r2SCAN meta-GGA predicts that rhombohedral NbCu3TeSe3 [R3m, No. 160] has a bulk modulus of 38 GPa. r2SCAN+U predicts that trigonal CoNiMgF6 [P-31c, No. 163] has a bulk modulus of 111 GPa. r2SCAN meta-GGA predicts that cubic Rb2B12H12 [Fm-3, No. 202] has a bulk modulus of 12 GPa. r2SCAN meta-GGA gives tetragonal GaZn2Ir4Hf [P4/mmm, No. 123] a bulk modulus of 237 GPa.